We ran PBEsol on boundary diffusion of B in fcc Rh along the Σ11 (113)[1-10] symmetric tilt boundary (remark: the same calculation in r2SCAN missed its lab check) and found that its substitutional B energy relative to the most stable B site there is 1.81 eV and its relative energy of interstitial B, referenced to the most stable B state there is 0.00 eV.